{"compound": "wurtzite GaN", "space_group": "P63mc", "system": "Fe on Ga's site next to Sn on Ga's site, charge 0, spin 2, about Cs symmetry, nucleus: Ga with 4 N at 1.92 to 1.96 Å, 3.08 Å from the atom with the most spin, mean of 2 alike", "method": "r2SCAN on HSE06 geometries", "⁶⁹Ga nuclear quadrupole coupling eQV_zz/h [MHz]": -6.82, "N↑ − N↓ in the atom's Voronoi cell [electrons]": 0.006}